Computed values

| formula | symmetry | theory | magnetisation [T] | spin polarisation at Fermi level [%] |
|---|---|---|---|---|
| KPu<sub>2</sub>SnBr<sub>8</sub> | P2/m | r²SCAN+rVV10 | 0.30 | 100 |
| CrMnZn | Imm2 | DFT (r2SCAN) | 0.076 | -35 |